Calculated properties

compound & method & boron-fluorine distance in the activated complex (bond being broken) [Å] & magnitude of the TS imaginary frequency with the slab atoms held fixed [cm⁻¹] & net atomic Bader charges summed over the adsorbate in the transition state [e] & E$_{ZPE}$(TS) − E$_{ZPE}$(IS) [eV] \\
\hline
BF* → B* + F* on Mo(111) & rev-vdW-DF2 & 1.96 & 304 & -1.10 & -0.03 \\